Simulation summary

1. Zr2IrGe2 (P4/mbm): r²SCAN volume-normalized absorption cross section of a small nanosphere in water (400–700 nm) 10 μm²/μm³, volume-normalized absorption cross section of a small nanosphere in water (700–1350 nm) 3.4 μm²/μm³